Compound & Symmetry & System & Functional & Work function [eV] \\
\hline
Ba7TeSe5 (001) & No. 63 & BaTe-terminated, with Ba beneath & r2SCAN+rVV10 & 2.32 \\
Nb2RhPt (001) & No. 139 & terminated by a half layer of RhPt, with 2 Nb beneath & r2SCAN meta-GGA & 4.32 \\
Ba5Sr4In4 (100) & No. 87 & Ba-terminated, with BaSrIn beneath & r2SCAN meta-GGA & 2.29 \\
Nd2Ni2Al (101) & No. 71 & terminated by a half layer of Ni, with Nd beneath & r2SCAN meta-GGA & 3.42 \\